Computed values

Mg6In5Ge (space group P2/m); r2SCAN; Re ε<sub>r</sub> at 633 nm wavelength -16; imaginary part of the dielectric function at 633 nm 22
C<sub>5</sub>H<sub>3</sub>N<sub>3</sub> (space group P2<sub>1</sub>2<sub>1</sub>2<sub>1</sub>, no. 19); r²SCAN+rVV10; mean C Bader volume 9.0 Å^3; mean H Bader volume 6.2 Å^3; mean N Bader volume 17.4 Å^3
Sn<sub>7</sub>Ag<sub>5</sub>Ba (space group Imm2, no. 44); r2SCAN; Ba-site V<sub>zz</sub> 0.65 ×10²¹ V/m²; quadrupole asymmetry parameter for barium 0.82; magnitude of C<sub>Q</sub>(Ba) 3.72 MHz; highest zero-field quadrupole resonance frequency of the Ba nuclei 2.06 MHz
ZnFe<sub>2</sub>Zr<sub>2</sub> (space group Immm, no. 71); r2SCAN (remark: metallic, and in good metals electrons carry most of the heat); B/G ratio 2.51; speed of sound (longitudinal) 4.98 km/s; transverse elastic wave velocity v<sub>t</sub> 2.54 km/s; average speed of sound 2.85 km/s; Debye temp. 333 K; κ<sub>ph</sub>,min 0.86 W/(m·K)
AlAg<sub>5</sub>Mg<sub>6</sub> (space group Immm, no. 71); r2SCAN; plasma energy 6.93 eV; root-mean-square Fermi velocity 11.4 ×10⁵ m/s; interconnect figure of merit ρλ 12.0 ×10⁻¹⁶ Ω m²; smallest intraband plasma frequency 6.55 eV; maximum plasma frequency 7.28 eV; product of bulk resistivity and mean free path (ρ<sub>0λ</sub>) along the optimal axis 10.7 ×10⁻¹⁶ Ω m²
NpAg<sub>3</sub>Cl<sub>7</sub> (space group Cm, no. 8); r²SCAN+U; distance to the convex hull 46 meV per atom; D<sub>calc</sub> 4.24 g/cm^3
Ni<sub>2</sub>Co<sub>4</sub>V (space group P1, no. 1); r2SCAN; partial DOS of V 3d states at E<sub>F</sub> per eV and V atom 0.85; partial DOS of Co 3d states at E<sub>F</sub> per eV and Co atom 0.81; partial DOS of Ni 3d states at E<sub>F</sub> per eV and Ni atom 0.60
PtErAs (space group P6<sub>3</sub>/mmc, no. 194); r2SCAN; interband imaginary permittivity ε″ at 3 eV 12; interband imaginary permittivity ε″ at 5 eV 8.7
ZnCu<sub>3</sub>Zr<sub>8</sub> (space group P4/mmm, no. 123); r2SCAN; unscreened free-carrier plasma energy ħω_p 3.47 eV; lowest of the three principal unscreened plasma energies 2.79 eV; energy of the lowest plasmon mode 15.65 eV; −ε<sub>1</sub>/ε<sub>2</sub> at 633 nm 0.02; solar absorptance α<sub>s</sub> (opaque) 39 %; visible light transmittance of a 10 nm film 19 %
C15H13FO2 (space group P-1); r²SCAN + SOC; spin splitting ΔE<sub>VB</sub> 0.00 meV; linear-in-k valence-band spin-splitting parameter 0.00 eV Å; conduction band spin-splitting energy 0.00 meV; conduction band spin splitting parameter α<sub>c</sub> 0.00 eV Å
Fe<sub>3</sub>Hf<sub>2</sub>Ge (space group R-3m, no. 166); r2SCAN; per-atom electron population of the occupied Ge(4p) states 3.2; band center ε_4p − E<sub>F</sub> of occupied Ge states -4.19 eV
Pu<sub>2</sub>Cs<sub>2</sub>O<sub>7</sub> (space group C2/m, no. 12); r2SCAN; μ_0M_s 0.22 T